- Sn₃SbF₉ (space group Pbcm, no. 57): DFT (r2SCAN) mean Bader basin volume (Sn) 23.5 Å³, mean Bader basin volume (Sb) 18.6 Å³, mean Bader basin volume (F) 15.3 Å³
- Ca₄AuGe₃ (space group Pmm2, no. 25): DFT (r2SCAN) mean Bader basin volume (Ca) 15.2 Å³, mean Bader basin volume (Au) 37.6 Å³, mean Bader basin volume (Ge) 34.1 Å³
- Th₂Hg₃Sn₃ (space group Pmmm, no. 47): DFT (r2SCAN) mean Bader basin volume (Th) 24.1 Å³, mean Bader basin volume (Hg) 26.1 Å³, mean Bader basin volume (Sn) 27.2 Å³
- TiIrO₄ (space group Pc, no. 7): DFT (r2SCAN) mean Bader basin volume (Ti) 6.9 Å³, mean Bader basin volume (Ir) 12.1 Å³, mean Bader basin volume (O) 11.2 Å³
- Ru₂AlSi (space group P4/mmm, no. 123): DFT (r2SCAN) mean Bader basin volume (Ru) 17.9 Å³, mean Bader basin volume (Al) 4.3 Å³, mean Bader basin volume (Si) 10.5 Å³
- LaIrCuGa5 (space group Imm2): DFT (r2SCAN) mean Bader basin volume (La) 22.6 Å³, mean Bader basin volume (Ir) 23.3 Å³, mean Bader basin volume (Cu) 15.6 Å³, mean Bader basin volume (Ga) 16.4 Å³
- Sc₄CoRh₃ (space group P4/mmm, no. 123): DFT (r2SCAN) mean Bader basin volume (Sc) 10.2 Å³, mean Bader basin volume (Co) 20.2 Å³, mean Bader basin volume (Rh) 23.0 Å³
- YbCmO₄ (space group R-3m, no. 166): DFT (r2SCAN) mean Bader basin volume (Yb) 11.7 Å³, mean Bader basin volume (Cm) 14.2 Å³, mean Bader basin volume (O) 12.3 Å³
- Na₃Pr₂TmSe₆ (space group C2/m, no. 12): r2SCAN+rVV10 mean Bader basin volume (Na) 9.6 Å³, mean Bader basin volume (Pr) 20.4 Å³, mean Bader basin volume (Tm) 15.3 Å³, mean Bader basin volume (Se) 38.5 Å³
- C₄H₁₂AgCsN₂O₈S₄ (space group C2/c, no. 15): r2SCAN+rVV10 mean Bader basin volume (Cs) 36.2 Å³, mean Bader basin volume (Ag) 23.8 Å³, mean Bader basin volume (C) 10.7 Å³, mean Bader basin volume (O) 17.8 Å³, mean Bader basin volume (N) 14.0 Å³, mean Bader basin volume (H) 5.7 Å³
- sodium niobate (space group Pmn2₁, no. 31): DFT (r2SCAN) mean Bader basin volume (Na) 8.1 Å³, mean Bader basin volume (Nb) 9.0 Å³, mean Bader basin volume (O) 14.1 Å³
- C₂₆H₃₄Cl₄NOPPd (space group P1, no. 1): r2SCAN+rVV10 mean Bader basin volume (Cl) 31.2 Å³
- Ce₆CO₅ (space group C2/m, no. 12): DFT (r2SCAN) mean Bader basin volume (Ce) 19.4 Å³, mean Bader basin volume (C) 16.3 Å³, mean Bader basin volume (O) 12.4 Å³
- C₁₈H₁₅ISn (space group P-1, no. 2): r2SCAN+rVV10 mean Bader basin volume (Sn) 19.5 Å³, mean Bader basin volume (C) 12.0 Å³, mean Bader basin volume (H) 7.0 Å³, mean Bader basin volume (I) 56.7 Å³
- YHfGa₆ (space group P4/mmm, no. 123): DFT (r2SCAN) mean Bader basin volume (Y) 14.8 Å³, mean Bader basin volume (Hf) 15.3 Å³, mean Bader basin volume (Ga) 18.9 Å³
- SrCa₂Pt₂ (space group Cmc2₁, no. 36): DFT (r2SCAN) mean Bader basin volume (Sr) 22.1 Å³, mean Bader basin volume (Ca) 15.1 Å³, mean Bader basin volume (Pt) 41.2 Å³